Computed values

At the GGA-PBEsol level, ordered In0.5Ga0.5As0.75P0.25 (P3m1, no. 156) shows a mass density of 5.245 g/cm^3, an average nearest-neighbor distance of 2.480 Å, an a of 4.104 Å, a c-axis lattice parameter of 13.56 Å and a ⟨dNN⟩ (P site, 4-fold coordination) of 2.488 Å.
According to GGA-PBEsol, ordered Ba0.5Sr0.5HfO3 (Fm-3m, no. 225) has a mass density of 8.012 g/cm^3, an average nearest-neighbor distance of 2.234 Å, an a of 8.252 Å and a ⟨dNN⟩ (Hf site, 6-fold coordination) of 2.063 Å.
At the r2SCAN meta-GGA level, tetragonal BaTiO3 (-2% uniaxial deformation along [100]) shows a mass density of 5.983 g/cm^3, an average nearest-neighbor distance of 2.074 Å, a maximum first-shell bond length around oxygen of 2.002 Å and an average Poisson strain of 0.910 %. In experiments on unstrained BaTiO3 (tetragonal, P4mm), the density is 6.02 g/cm³ (calculated from crystal structure).
At the PBE+D3(BJ) level, NbZrGe2O8 (Pmm2) shows a mass density of 5.905 g/cm^3, an average nearest-neighbor distance of 1.949 Å, an a of 3.422 Å, a length of lattice vector b of 3.526 Å, a c-axis lattice parameter of 10.66 Å and a ⟨dNN⟩ (Nb site, 4-fold coordination) of 1.944 Å.
According to GGA-PBEsol, Mn3InN (Pm-3m) has a mass density of 8.653 g/cm^3, an average nearest-neighbor distance of 2.076 Å, an a of 3.834 Å and a ⟨dNN⟩ (Mn site, 2-fold coordination) of 1.917 Å. In the lab, it shows a = 4.021 Å (cubic, 298 K).
At the GGA-PBEsol level, RbNbSe3 (Amm2, no. 38) shows a mass density of 5.080 g/cm^3, an average nearest-neighbor distance of 2.627 Å, an a of 4.827 Å, a length of lattice vector b of 7.281 Å, a c-axis lattice parameter of 7.724 Å and an average distance from the Se site to its first coordination shell of 2.460 Å.
According to GGA-PBE, CuCa2GaSe4 (I-42m) has a mass density of 3.819 g/cm^3, an average nearest-neighbor distance of 2.571 Å, an a of 6.055 Å, a c-axis lattice parameter of 12.55 Å and a ⟨dNN⟩ (Ca site, 4-fold coordination) of 2.823 Å.
At the PBE+D3(BJ) level, ZnGeN2 (P-6m2, no. 187) shows a mass density of 5.402 g/cm^3, an average nearest-neighbor distance of 1.901 Å, an a of 3.293 Å, a c-axis lattice parameter of 5.434 Å and a ⟨dNN⟩ (Ge site, 3-fold coordination) of 1.901 Å.